Calculated properties

When a neutral Fe vacancy in TiFeCoAl [F-43m] is calculated with r2SCAN, the change in net magnetic moment per vacancy is 0.00 μ_B. We ran r2SCAN on the (21-30) surface of Mg3Pt3Au2Be [P-62m] and found that its γ_surf is 1.35 J/m2. When a (0001)-oriented CsNdTe₂ surface [P6₃/mmc] is calculated with HSE06, as a correction to r²SCAN+rVV10 (remark: about 2.3 eV more on a face of like energy; 4f levels left out), the ionization energy (HSE06) is 2.10 eV and the EA (HSE06) is 0.23 eV. We ran HSE06+D3 on BaCuFMgO₂SeSr [P4/nmm] and found that its calculated electronic band gap is 3.01 eV.